First-principles data

Calculations on H2 adsorbed on AlN(0001), with NH2 on three in four of the top Al atoms and NH3 on the rest, carrying the product of Ru(chd)(CO)3 → Ru(chd)(CO)2* + CO (1.00 nm² supercell, gas pressure 10 Pa) with transition-state theory on rev-vdW-DF2//r2SCAN+rVV10 (remark: not checked against measurements; the polar slab has an unscreened field) yield a log10(equilibrium coverage) of the molecularly adsorbed species at 250 °C, as a fraction of sites and with reactions neglected of -8.1.
Calculations on bis(1-dimethylamino-2-propoxo)copper adsorbed on a full inhibitor layer of (dimethylamino)trimethylsilane (bound by SiMe3(NMe2) + H* → SiC3H9* + C2H7N; 2.8 per nm²), less one molecule per cell, on a-SiO₂ slab with 4.1 surface OH per nm² (1.45 nm² supercell, gas pressure 10 Pa) with transition-state theory on ωB97M-V//r2SCAN+rVV10 (remark: not checked against measurements; one patch of a glass that a learned potential made; the slab has a lower form; with estimated vibrations) yield a log10(equilibrium coverage) of the molecularly adsorbed species at 250 °C, as a fraction of sites and with reactions neglected of -3.9.
With transition-state theory on rev-vdW-DF2//r2SCAN+rVV10, we obtain for H2 adsorbed on Cu2O(100) with 5.6 bridging OH per nm² (a model of copper's native oxide), carrying the product of O-H* + Mo(NtBu)2(NMe2)2 → O-Mo(NtBu)2(NMe2)* + HNMe2 (1.43 nm² cell, gas at 10 Pa) (remark: not checked against measurements) a log10(equilibrium coverage) of the molecularly adsorbed species at 250 °C, as a fraction of sites and with reactions neglected of -8.0.
Calculations on MoO2Cl2 adsorbed on a full inhibitor layer of butanethiol (bound by BuSH → C4H9S* + ½ H2; 5.7 per nm²), less one molecule per cell, on Ru(0001), with a quarter layer of O in hcp hollows (2×2) (1.76 nm² cell, gas at 10 Pa) with transition-state theory on optB88-vdW//r2SCAN+rVV10 (remark: not checked against measurements; it binds more strongly between the inhibitors; rates may be too high at low temperature; the reference layer relaxed to a lower form; with estimated vibrations) yield a log10(equilibrium coverage) of the molecularly adsorbed species at 400 °C, as a fraction of sites and with reactions neglected of -8.5.